Calculated properties

(SF6)(F2) (space group R-3), (11-26) surface by r2SCAN+rVV10 (remark: perhaps lowered by a distortion) -> surface energy γ 0.07 J/m2
PtAl3 (space group Cmcm), (150) face by r2SCAN (remark: perhaps lowered by a distortion) -> surface energy γ 1.30 J/m2
Li2TlBiMgSe4 (space group R3m), (0001) face by r2SCAN (remark: may be polar) -> surface energy γ 0.45 J/m2
PdW2N3 (space group P-6m2), (10-11) face by r2SCAN -> surface energy γ 2.27 J/m2
Li6MgTe4 (space group P4_2/nmc), (100) face by r2SCAN -> surface energy γ 0.36 J/m2
Mg9In14GeS32 (space group P1), (100) face by r2SCAN (remark: may be polar) -> surface energy γ 0.58 J/m2
Cr3Si-type Mo3Al, (111) face by PBEsol -> surface energy γ 3.42 J/m2
Sc2ZrMoN4 (space group P-1), (1-21) face by r2SCAN -> surface energy γ 1.44 J/m2
Fe2O(NO3)4 (space group C2), (001) surface by r2SCAN+U+rVV10 -> surface energy γ 0.24 J/m2
KGaTe2 (space group I4/mcm), (211) face by r2SCAN -> surface energy γ 0.24 J/m2
CsAgZrTe2S (space group Pnma), (100) surface by r2SCAN+rVV10 (remark: may be polar) -> surface energy γ 0.64 J/m2
BaAlGe (space group P-6m2), (10-11) face by r2SCAN -> surface energy γ 0.59 J/m2
Mo2Se3S (space group R3m), (10-17) surface by r2SCAN (remark: may be polar) -> surface energy γ 0.57 J/m2
NaAlSe2 (space group I-42d), (102) surface by r2SCAN -> surface energy γ 0.51 J/m2
Mn2Ni3In (space group P-3m1), (10-13) face by r2SCAN -> surface energy γ 1.65 J/m2
Hf12N13 (space group P-1), (-131) face by r2SCAN -> surface energy γ 1.66 J/m2
Cs2CaMgF6 (space group Pm-3m), (310) surface by r2SCAN+rVV10 -> surface energy γ 0.67 J/m2
Sc4Ti3ReN8 (space group R-3m), (01-12) face by r2SCAN -> surface energy γ 1.39 J/m2
Fe2P-type Pt2Ge, (21-31) face by r2SCAN -> surface energy γ 1.27 J/m2
Ru3Si4 (space group I4_122), (116) face by r2SCAN -> surface energy γ 1.32 J/m2
LiZnAlS3 (space group P2_1), (001) face by r2SCAN -> surface energy γ 0.49 J/m2
Sr3B2N4 (space group Pm-3m), (211) face by r2SCAN -> surface energy γ 1.94 J/m2
Cs2MgSe2 (space group Ibam), (100) face by r2SCAN+rVV10 -> surface energy γ 0.31 J/m2
Hf4Ir2Pd2Sn2SbAs (space group Pm), (210) surface by r2SCAN -> surface energy γ 1.27 J/m2